DFT results

Q: What does r2SCAN+rVV10 give for Pb₂Ge₇Te₉ (P31m, trigonal)?
A: The net magnetization is 0.0 Bohr magnetons per atom.

Q: What does r2SCAN, of the electrons alone give for KLuS₂ (R3̄m, rhombohedral)?
A: The n_max − n_min is 0.257 and the real part of the refractive index is 2.138.

Task: estimate the r2SCAN meta-GGA result for Sr₂Pt₂Cd (Immm, orthorhombic).
Answer: r2SCAN electron-phonon resistivity at 300 K in the lowest-resistivity direction 12.50 μΩ-cm, ratio of the largest to the smallest principal resistivity calculated with r2SCAN 1.72, resistivity due to phonon scattering at 77 K, calculated with Ziman's formula 3.12 μΩ-cm, r2SCAN relative temperature coefficient of the electron-phonon resistivity, d(ln ρ)/dT, at 300 K 0.343 % per K, r2SCAN Drude scattering time τ at 300 K 15.3 fs and r2SCAN plasma frequency 4.68 eV

Task: estimate the r2SCAN meta-GGA result for Na₃AsS₄ (Pmn2₁, orthorhombic).
Answer: density 2.09 g cm⁻³, energy above the convex hull of competing phases 52 meV atom⁻¹ and crystal binding energy relative to isolated atoms 3.11 eV atom⁻¹